Computed values

r2SCAN run on Li3Sm2DySe6 (C2/m) finished: formation energy from the elements = -1.9 eV atom⁻¹